{"compound": "initially clean Au(111) after adsorption of 6.9 Cl atoms per nm²", "system": "0.87 nm² supercell", "method": "r2SCAN+rVV10", "remark": "a rebuilt layer, which a real surface needn't reach", "mean Bader charge before the modification (surface Au bonded to 1 Cl of the added atoms) [e]": -0.03, "mean Bader charge after the modification (surface Au bonded to 1 Cl of the added atoms) [e]": 0.15, "mean length of the intact back bonds to Au before the modification (surface Au bonded to 1 Cl of the added atoms) [Å]": 2.907, "mean length of the intact back bonds to Au after the modification (surface Au bonded to 1 Cl of the added atoms) [Å]": 2.886}
{"compound": "amorphous multicomponent oxide with In, Ga and Zn cations in a mole ratio of 2:3:1", "system": "O atom (bonded to 1 In, 1 Ga and 1 Zn; 3.21 Å from the defect) at interstitial H (charge -1; as a hydroxyl; nearest metals Zn at 2.4 Å, Zn at 2.5 Å, In at 2.6 Å, Ga at 2.9 Å and Ga at 3.3 Å)", "method": "HSE06 on r2SCAN geometries", "remark": "such values missed their lab check; a learned potential made the glass; metals trap two of the electrons, and in HSE06 such forms are almost never as stable as charge +1; includes a lasting rearrangement of the glass", "quadrupole coupling C_Q of ¹⁷O [MHz]": 4.64}
{"compound": "amorphous Ga-Zn oxide (Ga:Zn = 1:1)", "system": "O atom (bonded to 2 Ga and 2 Zn; 3.87 Å from the defect) at an O vacancy holding two H (charge +2; as one H on metal and a hydroxyl; the missing O was bonded to 2 Ga and 1 Zn; nearest metals Ga at 1.7 Å, Ga at 1.9 Å, Zn at 2.3 Å, Zn at 2.7 Å and Ga at 3.4 Å)", "method": "HSE06 on r2SCAN geometries", "remark": "such values missed their lab check; a learned potential made the glass", "quadrupole coupling C_Q of ¹⁷O [MHz]": 2.89}
{"compound": "amorphous multicomponent oxide with In, Ga and Zn cations in a mole ratio of 1:4:1", "system": "O atom (bonded to 3 Ga; 2.56 Å from the defect) at an O vacancy holding two H (charge 0; as two H on metals; the missing O was bonded to 2 Ga and 1 Zn; nearest metals Ga at 1.8 Å, Ga at 2.4 Å, Zn at 2.6 Å, Ga at 3.0 Å and Ga at 3.6 Å)", "method": "HSE06 on r2SCAN geometries", "remark": "such values missed their lab check; a learned potential made the glass; includes a lasting rearrangement of the glass", "quadrupole coupling C_Q of ¹⁷O [MHz]": 4.68}
{"compound": "unpassivated β-Ga2O3 (010) surface", "system": "etch step CHF3(g) → CF2 (near the surface, with no covalent bond to it) + F (on 2 Ga) + H (on 1 O) (CHF3 breaking its C-F bond), cell area 1.37 nm²", "method": "r2SCAN+rVV10", "remark": "not checked against measurements; the surface is metastable, as it has a lower form", "adsorption energy before reaction (negative if bound) [eV]": -0.69, "reaction energy (from the separated reactants to the product) [eV]": -0.25}
{"compound": "unpassivated (110) face of rutile-structured SnO2", "system": "ordered monolayer of the phosphonic acid C12H24F3O3P (R-PO(OH)2 → RPO3H* + H*, R = 12,12,12-trifluorododecyl, H* on a surface anion), molecular coverage 3.11 nm⁻², 2 per periodic cell", "method": "rev-vdW-DF2", "remark": "not checked against measurements; sensitive to the slab's thickness; a proton has passed between the heads, so the equation gives their average form", "reaction energy per molecule (from the uncoated surface and the gas, negative if favourable) [eV]": -4.20, "reaction energy per area (from the uncoated surface and the gas, negative if favourable) [eV/nm²]": -13.1}
{"compound": "uncovered (-111) face of HfO2 in the monoclinic phase", "system": "recoil ejection of O from the surface, θ = 50° from the outward normal, φ random over open azimuths, highest atom O with 2 O-Hf surface bonds, 1.31 nm² cell, T = 0 K", "method": "r2SCAN", "mean length of its O-Hf bonds to the surface (before the kick) [Å]": 1.96, "Bader charge of the kicked O (before the kick) [e]": -1.20, "mean Bader charge of the Hf bonded to it (before the kick) [e]": 2.60}
{"compound": "4H-SiC", "system": "Fe_Si, hexagonal Si site, spin moment 5 μB in charge state -1 and 4 μB in charge state -2", "method": "DD-r2SCAN + one-dimensional multiphonon theory with HSE06 coupling", "remark": "such values missed their lab check badly, and real capture can be far faster", "direct multiphonon capture cross-section at 300 K (electron capture at charge -1) [cm²]": 8.7e-19}
{"compound": "amorphous In-Ga-Zn oxide (In:Ga:Zn = 1:2:1)", "system": "O atom (bonded to 1 In, 1 Ga and 1 Zn; 1.64 Å from the defect) at an O vacancy holding two H (charge +2; as one H on metal and a hydroxyl; the missing O was bonded to 1 In, 1 Ga and 1 Zn; nearest metals Zn at 1.9 Å, Ga at 2.1 Å, In at 2.9 Å, Ga at 3.3 Å and Ga at 3.3 Å)", "method": "r2SCAN", "remark": "not checked against measurements; a learned potential made the glass; without the cell's charged background, about 0.2 eV higher per unit of positive charge; with the core hole its sign may differ", "initial-state O 1s binding-energy shift (relative to its element's mean in the defect-free film) [eV]": -0.20, "initial-state O 1s binding-energy shift (relative to the same atom without the defect) [eV]": 0.53}
{"compound": "Ruddlesden-Popper Sr4Ti3O10 with Sr-site Pb substitution (x = 4/2 per formula unit)", "system": "relaxed to zero stress, lowest-energy configuration sampled, SG P1", "method": "DD-PBE0 on r2SCAN+rVV10 geometries", "remark": "not checked against measurements; its symmetry isn't settled", "theoretical band gap [eV]": 3.1}
{"compound": "transition structure for forming AlF2 and GeH3F from AlF3 and GeH3 by gas-phase abstraction", "system": "doublet reaction channel", "method": "ωB97X-D3(BJ)", "Al-F distance (breaking bond) [Å]": 1.88, "Al-F Mayer bond order (breaking bond)": 0.48, "Ge-F distance (forming bond) [Å]": 1.87, "Ge-F Mayer bond order (forming bond)": 0.57}
{"compound": "Ni", "space_group": "Fm-3m", "system": "(354) surface, unreconstructed, vicinal to (111)", "lab value": "Ni (Fm-3m): mean surface energy = 2.28 J/m² (solid-vapor surface)", "method": "LDA on rescaled PBEsol geometries", "remark": "not checked against measurements", "surface energy [J/m2]": 2.8}
{"compound": "alpha-Al2O3", "system": "Y_Al-F_O, charge 0, spin 1/2, about C1 symmetry, nucleus: O with 4 Al at 1.85 to 1.96 Å, 3.53 Å from the atom with the most spin", "method": "HSE06", "remark": "this charge is never the stable one", "isotropic ¹⁷O hyperfine coupling a [MHz]": -65.2, "axial ¹⁷O hyperfine coupling b (A∥ = a + 2b) [MHz]": -4.29, "quadrupole coupling eQVzz/h of ¹⁷O [MHz]": 1.83, "field-gradient asymmetry η": 0.65, "net spin on the atom (in its Voronoi cell) [electrons]": 0.043, "net s spin on the atom (in its PAW sphere) [electrons]": 0.007}
{"compound": "zinc-blende GeSi", "system": "S_Ge, ordered model, charge q = 0", "method": "HSE06", "remark": "rough, as its electronic state depends on the k-points; rough, as a distortion around the defect is nearly unstable; the force constants are rough", "on-site force constant of S (softest direction) [eV/Å²]": 3.1, "on-site force constant of S (intermediate direction) [eV/Å²]": 3.1, "on-site force constant of S (stiffest direction) [eV/Å²]": 6.2}
{"compound": "reaction Ru(C6H6)(tmm)* → Ru(tmm)* + C6H6* on Ru(0001) precovered with 3.1 tmm per nm²", "system": "1.59 nm² cell, tmm: trimethylenemethane", "method": "harmonic transition-state theory on RPBE//rev-vdW-DF2", "remark": "no saddle, and the path may rise further; may be too fast, as any rise to the separated fragments isn't counted", "log10 of the reaction probability per collision from the gas (300 °C, if the layer doesn't block it)": -62.2}
{"compound": "the aqueous cleavage of the Si-O bond of SiF2-O in the ring SiF2O(SiH2O)2 (a cluster model of strained SiO2) by water (helped by H3PO4)", "system": "3 further explicit waters, etchant at 1 mol/L, associative path", "method": "LC-ωPBE-D3(BJ)/SMD//B3LYP-D4", "remark": "this method missed its lab check", "Gibbs energy of the second intermediate relative to the separated reactants (adduct, 25 °C) [kJ/mol]": 27.0, "Gibbs energy of the third transition state relative to the separated reactants (Si-O breaks and H transfer, 25 °C) [kJ/mol]": 27.4}